Simulation summary

- Ge$_{3}$Se$_{5}$O in P1, #1: HSE06 mean separation ⟨d⟩ between selenium and its 2 closest neighbors 2.378 angstrom
- V2SeS3N6Cl4 in P1: r2SCAN+D3(BJ) mean separation ⟨d⟩ between selenium and its 2 closest neighbors 1.769 angstrom
- V$_{2}$Se$_{3}$SN$_{6}$Cl$_{4}$ in P1, #1: r2SCAN+D3(BJ) mean separation ⟨d⟩ between selenium and its 2 closest neighbors 1.758 angstrom
- YbLaSeS$_{2}$ in Cmc2$_{1}$, #36: r²SCAN mean separation ⟨d⟩ between selenium and its 2 closest neighbors 2.824 angstrom